Computed values

LiSnAsF6 [P3] by r2SCAN+rVV10 -> energy separation ΔE to the next valence band 1.62 eV
Sc5Sn [Cmmm] by r2SCAN -> theoretical Eg (with SOC) 0.00 eV